Relaxed structures from a DFT study of In on P's site near the interface of Al2O3 on In-terminated InP(001)

They can include metastable forms and reference structures, such as a clean host or a free molecule. Learned potentials proposed many of the starting structures, and made any amorphous part.

A periodic cell (Al116H4In113O196P95), relaxed in HSE06:
524
Lattice="11.8136 11.8136 0 -11.8136 11.8136 0 0.3338 0.4991 31.6408" pbc="T T T"
In -5.396 5.703 0.016
H 4.384 13.517 0.034
O -3.906 10.798 0.086
O 7.813 10.963 0.133
In 0.352 11.927 0.074
In -11.281 11.98 0.074
In -2.831 3.087 0.163
In 2.757 3.372 0.225
In -0.314 6.348 0.154
In -0.643 18.683 0.222
In -5.632 11.92 0.439
In 5.913 12.083 0.359
In 2.997 14.702 0.633
In -2.897 9.199 0.917
In -0.504 16.055 0.878
In -8.767 9.202 1.024
In 8.884 9.447 0.98
In 2.944 9.137 1.075
P 4.559 4.777 1.568
P 4.581 16.485 1.612
P -1.497 4.676 1.693
P 7.465 7.472 1.724
P 7.47 13.591 1.741
P -4.277 13.663 1.667
P 1.587 1.75 1.824
P -4.504 7.457 1.789
P 1.472 19.354 1.844
P 1.376 7.42 1.871
P -1.176 10.692 1.924
P 10.703 10.848 1.938
P 4.675 10.591 2.037
P 1.524 13.254 2.011
P -7.151 10.727 2.059
In -5.835 15.08 3.094
In 0.048 3.23 3.187
In 3.098 6.091 3.227
In -2.813 12.145 3.19
In 6.001 15.068 3.22
In 3.071 17.904 3.212
In -2.941 6.091 3.27
In 9.013 12.177 3.269
In 0.111 14.983 3.328
In 0.199 21.002 3.336
In -5.799 9.018 3.386
In 6.078 8.971 3.367
In 0.068 9.074 3.378
In -8.757 12.207 3.387
In 3.099 11.989 3.475
In -2.964 18.169 3.493
P 1.589 4.639 4.704
P -4.26 10.583 4.704
P 7.576 10.564 4.716
P -4.315 16.437 4.718
P -1.383 1.822 4.791
P -4.373 4.654 4.799
P -7.338 7.578 4.785
P -1.436 7.558 4.764
P 4.512 7.571 4.783
P -10.166 10.642 4.838
P -1.38 13.534 4.801
P -7.196 13.648 4.759
P 4.609 13.554 4.781
P 1.677 16.419 4.772
P -1.276 19.475 4.803
P 1.604 10.481 4.869
In 0.097 0.298 6.225
In 3.06 3.213 6.227
In 0.111 6.118 6.197
In 6.028 6.114 6.231
In -2.852 9.099 6.227
In 0.098 12.03 6.236
In 6.066 12.024 6.212
In -5.762 12.053 6.175
In 0.192 17.905 6.222
In -2.875 3.221 6.281
In -5.824 6.146 6.26
In 3.081 9.046 6.316
In -8.739 9.109 6.273
In 9.003 9.129 6.263
In -2.833 14.994 6.254
In 3.117 14.985 6.277
P 1.59 1.742 7.715
P -1.367 4.683 7.724
P 4.541 4.667 7.715
P -4.34 7.639 7.711
P 1.566 7.576 7.73
P 7.5 7.625 7.689
P -7.247 10.603 7.699
P -1.377 10.554 7.716
P 4.57 10.57 7.714
P 10.468 10.606 7.719
P -4.324 13.52 7.712
P 1.591 13.51 7.706
P 7.495 13.509 7.734
P -1.351 16.489 7.699
P 1.589 19.437 7.723
P 4.553 16.477 7.755
In 0.1 3.197 9.192
In 3.06 6.125 9.192
In -2.85 6.168 9.175
In -5.808 9.11 9.188
In 0.088 9.077 9.181
In 6.021 9.086 9.188
In -2.846 12.037 9.18
In 3.061 12.036 9.177
In 8.975 12.048 9.205
In -8.754 12.057 9.169
In -5.801 14.996 9.179
In 0.11 14.988 9.172
In 6.023 14.996 9.204
In -2.831 17.968 9.164
In 3.061 17.954 9.191
In 0.101 20.911 9.182
P -10.254 10.591 10.647
P 1.553 10.572 10.644
P -4.32 16.497 10.634
P -1.363 1.711 10.675
P -4.317 4.686 10.654
P 1.561 4.685 10.668
P -7.273 7.608 10.661
P -1.376 7.612 10.677
P 4.545 7.595 10.657
P -4.327 10.572 10.663
P 7.492 10.561 10.663
P -7.292 13.539 10.653
P -1.368 13.515 10.655
P 4.52 13.528 10.656
P 1.555 16.498 10.65
P -1.37 19.432 10.662
In -2.838 3.216 12.112
In 3.031 3.201 12.11
In 6.031 6.137 12.149
In -2.869 9.079 12.13
In 3.008 9.056 12.072
In 8.951 9.071 12.132
In -5.792 12.077 12.111
In 6.022 12.069 12.11
In -2.84 15.023 12.095
In 3.027 15.016 12.099
In 3.007 20.877 12.075
In -5.788 6.146 12.151
In 0.088 6.141 12.168
In 0.084 12.034 12.157
In 11.903 12.038 12.168
In 0.089 17.953 12.158
P -7.315 10.547 13.48
P 4.495 10.543 13.479
P 1.538 1.776 13.604
P -1.38 4.65 13.644
P 4.522 4.652 13.591
P 1.553 7.641 13.636
P -1.43 10.555 13.621
P 10.385 10.552 13.622
P -4.319 13.582 13.57
P 1.532 13.59 13.593
P 7.49 13.579 13.571
P -1.384 16.462 13.63
P 4.515 16.467 13.585
P 1.55 19.454 13.631
P -4.288 7.588 13.652
P -4.286 19.396 13.651
In -8.75 12.052 14.916
In 3.057 12.053 14.91
In 3.03 6.109 15.047
In -5.804 9.164 14.967
In 6.007 9.16 14.964
In 3.028 17.923 15.045
In -0.02 9.033 15.119
In -2.88 12.098 15.061
In 8.932 12.097 15.059
In -5.838 14.986 15.074
In 5.969 14.987 15.07
In -0.018 20.845 15.119
In 0.053 3.191 15.173
In -2.831 6.079 15.173
In 0.048 15.003 15.165
In -2.829 17.886 15.171
P 4.62 7.583 16.439
P 1.428 10.745 16.374
P 4.623 19.395 16.438
P 1.431 22.557 16.374
P -4.526 10.77 16.462
P 7.282 10.771 16.457
P -7.15 13.285 16.452
P 4.652 13.291 16.451
P 1.584 4.693 16.59
P -1.402 13.465 16.642
P 10.412 13.462 16.639
P -4.36 16.391 16.635
P 7.447 16.393 16.632
P 1.576 16.51 16.587
P -1.301 7.454 16.735
P -1.302 19.269 16.733
In 2.969 9.105 17.445
In 2.976 20.92 17.443
In -3 9.108 17.529
In 8.811 9.11 17.521
In -8.765 14.733 17.651
In 3.035 14.737 17.654
In -5.491 6.421 17.964
In 6.325 6.422 17.956
In 8.832 14.785 18.147
In 0.319 0.438 18.159
In 0.316 12.249 18.164
In -2.979 14.782 18.16
O 1.484 7.947 18.352
In 6.027 12.155 18.45
O 1.492 19.761 18.352
In 0.487 6.153 18.453
In -5.775 12.154 18.458
In 0.486 17.973 18.451
O -4.521 8.098 18.587
O 7.289 8.103 18.578
O 1.493 2.029 18.768
O 1.489 13.839 18.78
O -4.062 13.213 19.145
O 7.739 13.22 19.131
O -7.401 15.119 19.156
O 4.394 15.128 19.166
H -2.222 4.02 19.289
O -9.134 10.13 19.297
O 2.666 10.132 19.298
O -3.211 10.224 19.341
O 8.605 10.225 19.334
H -2.219 15.836 19.297
O 3.315 5.962 19.668
Al 1.288 8.994 19.735
O 3.315 17.79 19.684
Al 1.303 20.809 19.735
O -6.193 10.248 19.794
O 5.614 10.248 19.791
O -7.508 12.484 19.755
O 4.295 12.485 19.751
O 0.648 4.582 19.902
Al -4.696 9.284 19.902
Al 7.116 9.287 19.894
O 0.649 16.395 19.9
O -5.796 17.631 19.948
Al 4.546 4.81 19.999
O -0.419 9.332 19.982
Al 4.538 16.63 20.011
O 6.013 17.631 19.961
O -0.402 21.154 19.982
O -0.318 11.777 20.075
O 11.5 11.784 20.069
Al 1.084 2.909 20.228
Al 1.078 14.722 20.238
Al -1.748 10.637 20.316
Al 10.074 10.643 20.303
Al -7.854 10.837 20.317
Al 3.95 10.836 20.314
O -0.134 6.926 20.609
O -0.118 18.747 20.604
Al -7.467 14.034 20.744
Al 4.326 14.039 20.738
Al 7.915 13.234 20.938
O -0.442 2.454 20.997
Al -3.894 13.226 20.957
O -0.445 14.264 21.014
Al 3.02 6.784 21.138
O 2.227 8.314 21.084
O -5.602 13.986 21.125
O 6.197 13.997 21.114
O 2.233 20.136 21.093
O 2.555 2.914 21.217
O 2.545 14.738 21.231
Al 3.024 18.606 21.157
O -2.332 12.247 21.325
O 9.48 12.255 21.306
Al 0.372 5.478 21.389
O -4.712 8.221 21.366
O 7.107 8.217 21.356
Al 0.385 17.297 21.382
Al -5.671 6.705 21.533
Al 6.144 6.699 21.522
Al -0.898 8.313 21.479
Al -0.88 20.138 21.475
O -2.292 9.517 21.586
O -7.111 15.815 21.583
O 4.689 15.826 21.601
O -2.284 21.333 21.57
O -3.325 14.863 21.694
O 8.479 14.866 21.683
Al -0.487 12.583 21.77
Al 11.331 12.594 21.769
O -8.672 10.645 21.976
O 3.131 10.641 21.977
Al -1.608 3.237 22.115
O 2.041 5.628 22.127
O 4.481 6.877 22.119
O -4.554 11.96 22.145
O 7.255 11.963 22.113
Al -1.604 15.058 22.134
Al -5.165 15.473 22.121
Al 6.64 15.485 22.119
O 2.042 17.449 22.139
O 4.481 18.697 22.145
O -7.578 12.974 22.345
O 4.22 12.977 22.329
O -0.972 4.874 22.387
O -0.948 16.694 22.388
O -10.623 12.709 22.537
O 1.184 12.712 22.541
O -4.944 17.237 22.534
Al 3.005 4.056 22.579
O -2.016 7.365 22.617
Al 8.425 8.549 22.641
O 0.289 9.033 22.648
Al 2.107 9.241 22.608
Al 3.008 15.882 22.595
O 6.847 17.245 22.553
O -1.995 19.185 22.608
Al 2.117 21.067 22.613
Al -3.4 8.554 22.662
O 0.299 20.851 22.66
Al -5.905 12.879 22.823
Al 5.899 12.886 22.777
Al -2.914 11.521 23.012
Al 8.904 11.512 22.975
Al -9.007 12.128 22.987
Al 2.8 12.129 22.98
O 10.798 11.446 23.164
O -1.015 11.45 23.187
O -0.906 2.3 23.442
O -0.901 14.141 23.474
Al -1.676 5.995 23.64
O -5.366 14.483 23.576
O 6.435 14.481 23.558
Al -1.633 17.825 23.635
O 1.543 3.709 23.74
O 2.825 8.075 23.756
O -3.343 9.972 23.835
O 8.474 9.971 23.805
O 1.553 15.53 23.761
O 2.841 19.918 23.774
Al 0.961 2.03 23.937
O 4.082 4.719 23.866
Al -0.112 10.185 23.949
Al 0.955 13.852 23.939
O 4.064 16.547 23.912
Al -0.099 22.021 23.947
Al 3.75 6.531 23.954
O -4.28 7.696 24.001
O 7.561 7.686 23.989
Al 3.767 18.376 23.979
O 8.772 12.908 24.134
O 1.711 10.291 24.219
O -3.039 12.931 24.157
Al -4.647 17.813 24.231
O 1.725 22.135 24.212
Al -4.711 6.016 24.263
O -2.94 16.995 24.448
O -2.999 5.187 24.457
O 6.086 12.243 24.54
O -9.085 13.021 24.54
O 2.728 13.014 24.537
O -0.201 6.328 24.586
O -5.71 12.246 24.595
O -0.174 18.164 24.598
Al 1.096 5.089 24.838
O 5.256 6.826 24.824
Al 7.272 13.533 24.758
Al -4.539 13.554 24.807
Al 1.111 16.914 24.849
O 5.249 18.674 24.876
Al -1.592 13.492 25.124
Al 10.209 13.481 25.102
Al 2.305 8.919 25.222
Al 8.108 8.954 25.24
Al 2.324 20.775 25.234
O 2.529 5.943 25.349
Al -3.724 8.944 25.266
O 0.18 1.46 25.406
O -0.921 9.513 25.355
O 0.199 13.274 25.414
Al -6.83 16.345 25.371
Al 4.926 16.315 25.439
O -5.091 16.573 25.416
O 6.657 16.556 25.425
O 2.518 17.822 25.374
O -0.898 21.382 25.373
O 6.279 9.557 25.515
O -5.526 9.564 25.592
O -2.439 19.412 25.749
O -2.474 7.567 25.77
Al -3.418 4.127 25.912
Al -0.558 7.731 25.864
Al -3.342 15.96 25.925
Al -0.534 19.575 25.87
O -1.703 3.339 25.994
Al 5.328 8.162 25.992
Al 6.036 11.234 25.986
Al -6.484 8.174 26.081
Al -5.769 11.248 26.072
Al -8.168 13.194 26.055
Al 3.618 13.155 26.059
O -7.249 14.761 26.12
O -1.633 15.166 26.059
O -4.009 14.319 26.243
O 7.738 14.293 26.21
O 4.441 14.76 26.221
O 3.645 8.696 26.326
O 0.973 4.263 26.417
O 1.149 8.279 26.361
O 1.021 16.111 26.443
O 1.155 20.153 26.369
O 3.646 20.583 26.364
O -2.116 12.288 26.477
O 9.665 12.307 26.484
O 4.522 11.767 26.692
O 8.489 9.77 26.815
Al -1.631 10.499 26.821
Al 10.195 10.553 26.819
O -7.278 11.822 26.753
O -3.307 9.729 26.86
Al 0.713 0.999 26.976
O 4.43 5.317 26.968
Al 0.668 12.737 26.971
O 4.373 17.11 27.031
Al 2.553 5.054 27.099
O 0.203 11.099 27.097
Al 2.512 17.05 27.111
Al -0.46 3.6 27.23
O -0.813 6.485 27.188
Al -2.578 6.618 27.247
O 6.464 7.517 27.229
O -0.812 18.326 27.206
Al -2.576 18.491 27.244
O 0.221 23.012 27.184
O -5.346 7.43 27.269
O 2.328 13.134 27.326
O -9.461 13.248 27.299
Al -0.377 15.406 27.306
O 6.891 12.047 27.362
O -4.91 12.106 27.413
O -3.314 5.047 27.456
O -3.252 16.893 27.462
Al -3.408 13.112 27.614
Al 8.348 13.111 27.584
Al 2.553 8.008 27.703
Al 2.52 19.969 27.758
Al -7.067 15.462 27.873
O -0.316 2.008 28.031
Al 4.602 15.391 27.991
O 1.866 6.38 28.068
O -0.273 13.781 28.066
O 1.808 18.342 28.131
Al 5.494 6.344 28.239
Al -4.198 8.861 28.241
Al 7.521 8.956 28.172
O 3.01 3.781 28.334
O -1.065 9.361 28.308
Al 5.446 18.119 28.284
O -1.099 21.348 28.322
Al 0.215 6.127 28.539
O 4.096 7.511 28.527
Al 5.394 11.906 28.499
Al -6.447 12.194 28.549
O 2.875 15.825 28.513
O 4.077 19.375 28.531
O -5.756 9.672 28.631
O 5.898 9.777 28.568
Al 0.405 10.219 28.584
O -6.967 13.906 28.631
O -5.742 16.465 28.62
Al 0.156 18.038 28.616
O -3.084 19.401 28.601
O -3.037 7.463 28.664
O 4.692 13.763 28.662
O 8.391 14.491 28.738
O 5.983 16.386 28.696
Al 0.348 22.226 28.727
O -0.177 4.428 28.812
O 1.94 9.367 28.825
O -3.339 14.5 28.799
Al -8.785 13.737 28.93
Al -4.028 16.077 28.91
Al 7.739 16.057 28.922
O 0.1 16.258 28.885
O 1.934 21.384 28.857
O -2.587 12.081 28.977
Al 3.055 13.182 28.96
O 9.193 12.192 29.056
O 3.706 11.582 29.27
O -8.149 11.96 29.335
Al -1.043 12.814 29.391
Al 10.666 13.053 29.419
Al -1.841 8.401 29.643
Al -6.691 8.551 29.563
Al 5.087 8.556 29.552
Al -1.944 20.395 29.564
O -3.35 9.55 29.719
O 8.313 9.654 29.66
O 0.178 11.541 29.718
Al 1.566 15.539 29.724
O -0.359 7.125 29.789
O -0.531 19.084 29.771
O 6.093 7.139 29.903
O -0.018 23.549 29.887
O -5.8 7.058 29.954
Al 2.871 10.297 30.035
Al -8.832 10.529 29.977
Al -3.771 11.213 29.972
Al 8.016 11.316 30.032
O -5.358 12.056 30.024
O 6.407 12.063 29.993
O 1.71 2.163 30.141
O 1.969 13.856 30.137
Al 0.552 3.514 30.173
O -3.772 4.811 30.627
O -3.785 16.633 30.59
O -0.932 2.518 30.713
O -7.68 9.391 30.698
O 4.053 9.214 30.768
H -7.562 14.953 30.803
O -0.987 13.594 30.932
O 1.268 4.76 31.191
O -1.456 20.782 31.245
O 1.711 16.281 31.31
O -1.469 8.448 31.397
O 2.086 10.839 31.491
O -9.679 10.887 31.463
In -2.323 15.199 31.484
In -5.048 17.981 31.586
